DFT results

Compound & Case & Method & Remark & Thermochemical threshold energy at 0 K [eV] \\
\hline
the gas-phase ion-pair formation e⁻ + guan → CH3CHNC(N(CH3)2)NCH(CH3)2⁺ + CH3⁻ + e⁻ & parent molecule: the neutral radical of the N,N'-diisopropyl-2-dimethylamidoguanidinato ligand & PBE0-D3(BJ)//ωB97X-D3(BJ) & not checked against measurements & 8.17 \\
dissociative attachment process e + PdF3 → F⁻ + PdF2 in the gas phase & - & r2SCAN-D4//ωB97X-D3(BJ) & not checked against measurements; a ground state's spin is unsure & -0.90 \\
gas-phase dissociative ionization e⁻ + ZrCl3(OPh) → ZrCl3⁺ + OPh + 2 e⁻ & - & r2SCAN-D4//ωB97X-D3(BJ) & not checked against measurements & 11.87 \\
electron-impact fragmentation of GaCl2(AsH3) gas into the cation GaCl(AsH3)⁺ and the atomic anion Cl⁻ & - & r2SCAN-D4//ωB97X-D3(BJ) & not checked against measurements & 7.16 \\
gas-phase dissociative ionization e⁻ + IMe → C4H5N2⁺ (SMILES C[N+]1=[C-][N]C=C1) + CH3 + 2 e⁻ & parent molecule: 1,3-dimethylimidazol-2-ylidene & r2SCAN-D4//ωB97X-D3(BJ) & - & 11.27 \\
gas-phase ion-pair formation e⁻ + InMe2(OPh) → InMe(OPh)⁺ + CH3⁻ + e⁻ & - & ωB97M-V//ωB97X-D3(BJ) & not checked against measurements & 9.31 \\
gas-phase dissociative ionization e⁻ + BCl2(dmp) → BCl2 + dmp⁺ (rearranged) + 2 e⁻ & dmp: 3-dimethylaminopropyl & PBE0-D3(BJ)//ωB97X-D3(BJ) & not checked against measurements & 10.28 \\
electron-attachment-induced fragmentation of vapor-phase WHF5 into WHF4⁻ and neutral F & - & CCSD(T)//ωB97X-D3(BJ) & not checked against measurements & 1.87 \\
gas-phase dissociative ionization e⁻ + AlMe2(NSi2H6) → AlMe(NSi2H6)⁺ (rearranged) + CH3 + 2 e⁻ & - & PBE0-D3(BJ)//ωB97X-D3(BJ) & not checked against measurements & 9.58 \\
gas-phase dissociative ionization e⁻ + SiH2(NMe2)2 → SiH(NMe2)2 + H⁺ + 2 e⁻ & - & ωB97M-V//ωB97X-D3(BJ) & not checked against measurements & 17.41 \\
gas-phase dissociative electron attachment e⁻ + Rh(thd)(CO)2 → Rh(CO)2 + thd⁻ & thd: 2,2,6,6-tetramethyl-3,5-heptanedionato & r2SCAN-D4//ωB97X-D3(BJ) & not checked against measurements & 1.52 \\
gas-phase dissociative ionization e⁻ + As(SiMe3)Cl2 → As(SiMe3)Cl + Cl⁺ + 2 e⁻ & - & CCSD(T)//ωB97X-D3(BJ) & not checked against measurements & 16.10 \\
gas-phase dissociative ionization e⁻ + Ru(EtCp)Me(CO) → RuMe(CO)⁺ + EtCp + 2 e⁻ & - & ωB97M-V//ωB97X-D3(BJ) & not checked against measurements & 11.23 \\
gas-phase dissociative ionization e⁻ + In(MeCp)Me2 → In(MeCp)Me + CH3⁺ + 2 e⁻ & - & ωB97M-V//ωB97X-D3(BJ) & not checked against measurements & 12.28 \\
gas-phase ion-pair formation e⁻ + InMeF → InF⁻ + CH3⁺ + e⁻ & - & r2SCAN-D4//ωB97X-D3(BJ) & not checked against measurements & 10.31 \\
gas-phase dissociative ionization e⁻ + ZnEtBr → ZnBr + C2H5⁺ + 2 e⁻ & - & PBE0-D3(BJ)//ωB97X-D3(BJ) & not checked against measurements & 10.92 \\